Calculated properties

a-GaZnO (Ga:Zn = 5:1), Ga atom (with a share of the trapped electrons; neighbours O at 1.92, 1.94 and 1.97 Å; nearest metal Ga at 2.48 Å; 1.56 Å from the defect) at an O vacancy with one H 2.9 Å away (charge -1; as H on metal; the missing O was bonded to 3 Ga; the metals nearest to the vacant site are Ga at 1.6 Å, Ga at 1.6 Å, Ga at 2.1 Å, Ga at 3.4 Å and Ga at 3.4 Å) by HSE06 on r2SCAN geometries (remark: such values missed their lab check; a learned potential made the glass; metals trap two of the electrons) => quadrupole coupling C_Q of ⁷¹Ga 29.8 MHz, field-gradient asymmetry η 0.75